Z-phase TaCrN, +1% biaxial strain parallel to (100) by HISS -> density of states within about 0.2 eV of the Fermi level 0.267 states/eV per atom, energy relative to the unstrained cell 4.449 meV/atom, mean in-plane stress, positive in tension 6.518 GPa
MgCoGa (I4mm) by HSE06 -> density of states within about 0.2 eV of the Fermi level 0.182 states/eV per atom, spin polarisation near the Fermi level -20.12 %, largest spin moment on one atom 1.733 μB
Nb$_3$Mo$_3$CuAl (R3) by PBEsol -> density of states within about 0.2 eV of the Fermi level 1.075 states/eV per atom, shear modulus (Hill average) 83.62 GPa, Young's modulus (Hill average) 221.2 GPa, elastic constant C11 313.5 GPa, elastic constant C12 142.8 GPa, elastic constant C13 165.7 GPa
SrCa2Au3 (P4/mmm) by WC -> density of states within about 0.2 eV of the Fermi level 0.658 states/eV per atom
half-Heusler MgPtSb (F-43m), -0.5% biaxial strain in the (110) plane by HSE06 -> density of states within about 0.2 eV of the Fermi level 0.345 states/eV per atom, mean Fermi velocity 9.566 10⁵ m/s, energy relative to the unstrained cell 0.504 meV/atom, mean in-plane stress, positive in tension -0.876 GPa
ordered Ba$_{0.5}$Sr$_{0.5}$Cu (P4/mmm), with the lattice vectors of BaSrZn$_2$ by rSCAN -> density of states within about 0.2 eV of the Fermi level 0.838 states/eV per atom, mean Fermi velocity 4.396 10⁵ m/s
TiNi$_5$ (Cmmm) by BLYP -> density of states within about 0.2 eV of the Fermi level 1.108 states/eV per atom
Ir$_2$C (Pnnm) by PBEsol -> density of states within about 0.2 eV of the Fermi level 0.488 states/eV per atom
PdFeOTe (P4/nmm), under uniaxial strain of -1.5% in the [110] direction, other dimensions fixed by optB88-vdW+U -> density of states within about 0.2 eV of the Fermi level 0.424 states/eV per atom, spin polarisation near the Fermi level -0.97 %, largest spin moment on one atom 3.842 μB
CdPd$_5$As (P4/mmm) by PBEsol -> density of states within about 0.2 eV of the Fermi level 0.368 states/eV per atom
BaSrMg (F$\bar{4}$3m), with the lattice vectors of BaSrIn by rSCAN -> density of states within about 0.2 eV of the Fermi level 1.539 states/eV per atom, mean Fermi velocity 2.722 10⁵ m/s
ZrFe4Au (F-43m), -1.5% biaxial strain in the (001) plane, other dimensions held by HISS -> density of states within about 0.2 eV of the Fermi level 0.413 states/eV per atom, spin polarisation near the Fermi level 13.69 %, largest spin moment on one atom 3.070 μB, energy relative to the unstrained cell 6.260 meV/atom, mean in-plane stress, positive in tension -4.798 GPa